Calculated properties

Compound  Space group  Method  Result
Sr<sub>3</sub>O<sub>2</sub>I<sub>2</sub>  C2/m  r2SCAN+rVV10 shifted to the HSE06 gap  n(589 nm) for E ⊥ bc 1.91; index of refraction for b-polarized light (589 nm) 1.96; refractive index n<sub>c</sub> at 589 nm 1.99
BaCa<sub>2</sub>Ti<sub>2</sub>O<sub>7</sub>  I4/mmm  r2SCAN shifted to the HSE06 gap  RI at 589 nm (polarization ⊥ c) 2.20; refractive index n<sub>c</sub> at 589 nm 2.25